First-principles data

Experiment gives LaGaO3 (perovskite, Pnma) a density of 7.208 g/cm³ (from unit-cell volume). rhombohedral LaGaO$_{3}$ (space group R$\bar{3}$c, no. 167) was studied in r2SCAN, where its mass per unit volume equals 7.23 g/cm³, its energy relative to competing phases equals -15 meV atom⁻¹ and its energy of cohesion equals 6.02 eV/atom. Within r2SCAN+rVV10, trigonal In$_{3}$As$_{2}$Te (space group P$\bar{3}$m1, no. 164) is found to have a mass per unit volume of 6.98 g/cm³, an energy relative to competing phases of 109 meV atom⁻¹, an energy of cohesion of 3.04 eV/atom and a N(E$_{F}$) of 0.17 per eV per atom. Within r2SCAN, tetragonal HfZrAl$_{6}$ (space group I4/mmm, no. 139) is found to have a mass per unit volume of 5.23 g/cm³, an energy relative to competing phases of 7 meV atom⁻¹, an energy of cohesion of 4.68 eV/atom and a N(E$_{F}$) of 0.23 per eV per atom. Within r2SCAN+rVV10, orthorhombic Mg$_{2}$CdAs$_{2}$ (space group Fdd2, no. 43) is found to have a mass per unit volume of 4.42 g/cm³ and an energy of cohesion of 2.74 eV/atom. U5Mo (space group P6mm) was studied in r2SCAN+rVV10, where its mass per unit volume equals 18.64 g/cm³, its energy of cohesion equals 5.83 eV/atom and its N(E$_{F}$) equals 1.248 per eV per atom. When BeS (F-43m) is measured, the density is 2.36 g/cm³ (cubic, 298 K) and the cohesive energy is 200.8 kcal/mol (zincblende). Within r2SCAN, zinc-blende BeS (space group F-43m) is found to have a mass per unit volume of 2.36 g/cm³, an energy relative to competing phases of -1222 meV atom⁻¹ and an energy of cohesion of 4.60 eV/atom. Within r2SCAN+rVV10, rhombohedral InSn$_{4}$Sb$_{5}$ (space group R3m, no. 160) is found to have a mass per unit volume of 6.86 g/cm³, an energy relative to competing phases of 47 meV atom⁻¹, an energy of cohesion of 3.05 eV/atom and a N(E$_{F}$) of 0.37 per eV per atom. Within r2SCAN+rVV10, orthorhombic RbNa(N$_{3}$)$_{2}$ (space group Pnma, no. 62) is found to have a mass per unit volume of 2.10 g/cm³, an energy relative to competing phases of 58 meV atom⁻¹ and an energy of cohesion of 3.99 eV/atom. Sn2SbAsTe2 (space group P3m1) was studied in r2SCAN+rVV10, where its mass per unit volume equals 6.42 g/cm³, its energy of cohesion equals 3.13 eV/atom and its N(E$_{F}$) equals 0.051 per eV per atom. In the lab, TiO2 (C2/m) shows a density of 3.73 g/cm³ (TiO2(B), monoclinic). In the lab, TiO2 (rutile, P42/mnm) shows a cohesive energy of 6.63 eV per atom. Within r2SCAN, TiO2(B) (space group C2/m) is found to have a mass per unit volume of 3.72 g/cm³, an energy relative to competing phases of -149 meV atom⁻¹ and an energy of cohesion of 6.78 eV/atom. Within r2SCAN, trigonal Ba$_{5}$Hf$_{2}$W$_{2}$O$_{15}$ (space group P$\bar{3}$m1, no. 164) is found to have a mass per unit volume of 7.96 g/cm³, an energy relative to competing phases of -10 meV atom⁻¹ and an energy of cohesion of 6.63 eV/atom. trigonal Sr$_{8}$LaHf$_{3}$V$_{6}$O$_{27}$ (space group P$\bar{3}$1m, no. 162) was studied in r2SCAN, where its mass per unit volume equals 6.39 g/cm³, its energy relative to competing phases equals 30 meV atom⁻¹, its energy of cohesion equals 6.40 eV/atom and its N(E$_{F}$) equals 0.19 per eV per atom. cubic ScMgAl$_{6}$ (space group Fm$\bar{3}$m, no. 225) was studied in r2SCAN, where its mass per unit volume equals 2.80 g/cm³, its energy of cohesion equals 3.62 eV/atom and its N(E$_{F}$) equals 0.311 per eV per atom. rhombohedral PbInSeI (space group R3m, no. 160) was studied in r2SCAN+rVV10, where its mass per unit volume equals 6.38 g/cm³, its energy relative to competing phases equals 65 meV atom⁻¹ and its energy of cohesion equals 3.00 eV/atom. Within optB86b-vdW, trigonal Ba$_{15}$O$_{14}$ (space group P$\bar{3}$m1, no. 164) is found to have a mass per unit volume of 5.91 g/cm³, an energy relative to competing phases of 9 meV atom⁻¹ and a N(E$_{F}$) of 0.13 per eV per atom. Within r2SCAN+rVV10, monoclinic Y$_{2}$MgZrS$_{6}$ (space group P2$_{1}$/c, no. 14) is found to have a mass per unit volume of 3.84 g/cm³, an energy relative to competing phases of 26 meV atom⁻¹ and an energy of cohesion of 5.58 eV/atom.